Calculated properties

r2SCAN+rVV10 predicts that polar orthorhombic (Pca21) ZrO2 with La on 12.5% of the cation sites and compensating vacancies on 3.12% of the O sites ((111) film at 0% biaxial strain, one quasi-random Zr28La4O62 cell, single domain, axis 1 the long one and 3 along the polarization as counted from fluorite) (remark: not checked against measurements; the polar phase is strongly distorted) has a stiffness matrix element C44 of 67 GPa, a stiffness matrix element C55 of 59 GPa and a stiffness matrix element C66 of 76 GPa.
r2SCAN+rVV10 predicts that polar orthorhombic (Pca21) HfO2 with Nd on 6.25% of the cation sites and compensating vacancies on 1.56% of the O sites ((111) film at +2% biaxial strain, one quasi-random Hf30Nd2O63 cell, single domain, axis 1 the long one and 3 along the polarization as counted from fluorite) (remark: not checked against measurements) has a stiffness matrix element C44 of 82 GPa, a stiffness matrix element C55 of 62 GPa and a stiffness matrix element C66 of 103 GPa.
HSE06 hybrid DFT predicts that Ti-substituted Pca2₁ ZrO2, 3.12% of cation sites (stress-free, one quasi-random Zr31TiO64 cell, single domain, axis 1 the long one and 3 along the polarization as counted from fluorite) (remark: not checked against measurements) has a stiffness matrix element C44 of 87 GPa, a stiffness matrix element C55 of 75 GPa and a stiffness matrix element C66 of 117 GPa.
DFT-LDA gives polar orthorhombic (Pca21) Hf0.5Zr0.5O2 with Yb on 18.8% of the cation sites and compensating vacancies on 4.69% of the O sites (stress-free, one quasi-random Hf13Zr13Yb6O61 cell, single domain, axis 1 the long one and 3 along the polarization as counted from fluorite) (remark: not checked against measurements; the polar phase is strongly distorted) a stiffness matrix element C44 of 68 GPa, a stiffness matrix element C55 of 60 GPa and a stiffness matrix element C66 of 88 GPa.
r2SCAN meta-GGA gives cation-codoped polar orthorhombic Hf0.5Zr0.5O2 containing Lu (12.5% of cation sites) and Nb (12.5% of cation sites) (stress-free, one quasi-random Hf12Zr12Lu4Nb4O64 cell, single domain, axis 1 the long one and 3 along the polarization as counted from fluorite) (remark: not checked against measurements) a stiffness matrix element C44 of 86 GPa, a stiffness matrix element C55 of 79 GPa and a stiffness matrix element C66 of 120 GPa.
r2SCAN meta-GGA predicts that polar orthorhombic (Pca21) ZrO2 with Ce on 6.25% of the cation sites ((111) film at +3% biaxial strain, one quasi-random Zr30Ce2O64 cell, single domain, axis 1 the long one and 3 along the polarization as counted from fluorite) (remark: not checked against measurements; the polar phase is strongly distorted) has a stiffness matrix element C44 of 64 GPa, a stiffness matrix element C55 of 1 GPa and a stiffness matrix element C66 of 57 GPa.
GGA-PBEsol gives Pca2_1 ZrO2:(La,Ge) with 12.5% La and 6.25% Ge on the cation sublattice and 3.12% charge-compensating V_O on the O sublattice (stress-free, one quasi-random Zr26La4Ge2O62 cell, single domain, axis 1 the long one and 3 along the polarization as counted from fluorite) (remark: not checked against measurements; the polar phase is strongly distorted; a more distorted form of the stress-free polar phase is lower) a stiffness matrix element C44 of 54 GPa, a stiffness matrix element C55 of 39 GPa and a stiffness matrix element C66 of 73 GPa.
r2SCAN meta-GGA gives polar orthorhombic (Pca21) Hf0.5Zr0.5O2 with In on 12.5% of the cation sites and compensating vacancies on 3.12% of the O sites (stress-free, one quasi-random Hf14Zr14In4O62 cell, single domain, axis 1 the long one and 3 along the polarization as counted from fluorite) (remark: not checked against measurements) a stiffness matrix element C44 of 70 GPa, a stiffness matrix element C55 of 52 GPa and a stiffness matrix element C66 of 90 GPa.